When CrRbCs2H6 [Fm-3m] is calculated with r2SCAN+SOC, the magnetocrystalline anisotropy energy per unit volume is -0.014 MJ/m³ and the magneto-crystalline anisotropy energy E_MCA is -0.017 meV per magnetic atom.

When CoFe2 [P-3m1] is calculated with r2SCAN+SOC, the magnetocrystalline anisotropy energy per unit volume is 0.15 MJ/m³, the magneto-crystalline anisotropy energy E_MCA is 0.011 meV per magnetic atom, the anisotropy field B_a is 0.15 T and the theoretical (BH)_max is 281 kJ/m³.

We ran r2SCAN+SOC on Ag4TiSc [P4/mmm] and found that its magnetocrystalline anisotropy energy per unit volume is -0.046 MJ/m³ and its magneto-crystalline anisotropy energy E_MCA is -0.030 meV per magnetic atom.

When TaCo5 [Cmmm] is calculated with r2SCAN+SOC, the magnetocrystalline anisotropy energy per unit volume is 0.40 MJ/m³, the magneto-crystalline anisotropy energy E_MCA is 0.035 meV per magnetic atom, the anisotropy field B_a is 0.93 T, the hardness parameter κ is 0.66 and the theoretical (BH)_max is 232 kJ/m³.

We ran r2SCAN+SOC on MnFe2Sb [Fm-3m] and found that its magnetocrystalline anisotropy energy per unit volume is 1.10 MJ/m³ and its magneto-crystalline anisotropy energy E_MCA is 0.13 meV per magnetic atom.

When VTiS2 [Pmma] is calculated with r2SCAN+SOC, the magnetocrystalline anisotropy energy per unit volume is 0.17 MJ/m³ and the magneto-crystalline anisotropy energy E_MCA is 0.033 meV per magnetic atom.

When YCo3GeB [P6/mmm] is calculated with r2SCAN+SOC, the magnetocrystalline anisotropy energy per unit volume is -0.020 MJ/m³ and the magneto-crystalline anisotropy energy E_MCA is -0.0032 meV per magnetic atom.

When Pt5Fe [P-62m] is calculated with r2SCAN+SOC, the magnetocrystalline anisotropy energy per unit volume is -4.57 MJ/m³.